1. HfMoN2 in P-6m2: DFT-PBEsol near-Fermi-level density of states (DOS, window half-width ≈ 0.4 eV) 0.290 states/eV per atom